Calculated properties

VNbTa₄N₆ in P6̄, neutral Vac_Ta (site 2 of 3), supercell size: 36 atoms, reference: pure elements / r2SCAN-L (remark: doubtful: it includes the strain energy of another functional's geometry) / formation enthalpy: 4.70 eV
Zn₂AgSc₄Mg in R3̄m, (112̄0) surface, t_film = 11.9 Å / r2SCAN / work function: 3.87 eV